First-principles data

Crystal  Symmetry  System  Method  Remark  Substitutional energy [eV]
triclinic CuWO4  P-1  Ta substituting for W, 1 in 4  r²SCAN+rVV10  not the ground state; doubtful: it includes the strain energy of another functional's geometry  -0.86
Sr2B2S5  P1  Ag substituting for Sr (8-fold site), 1 in 8  hybrid DFT (HSE06)  -  5.60
3R-silver indium oxide  -  In-site Ta (Ta(In)), sublattice concentration 1/7  r²SCAN+D3(BJ)-ATM  -  -2.00
rhombohedral aluminum carbide  -  Al-site W (W(Al)) (4-fold site), sublattice concentration 1/28  DFT (LDA)  doubtful: it includes the strain energy of another functional's geometry  3.74
A15 Mo3Sn  Pm-3n, no. 223  Mo-site Zr (Zr(Mo)), sublattice concentration 1/24  DFT-PBEsol  -  -0.77
Ta2Si  I4/mcm  Lu substituting for Ta, 1 in 16  PET-OMat-S (machine-learned potential)  -  0.77
trigonal Ti2TaAlC2  P-3m1, no. 164  C-site N (N(C)) (next to 3 Ta and 3 Ti), sublattice concentration 1/16  SOGGA11  doubtful  -0.71
orthorhombic In4N2AsSb  Pmm2, no. 25  As-site S (S(As)), sublattice concentration 1/4  DFT-PBEsol  -  -1.25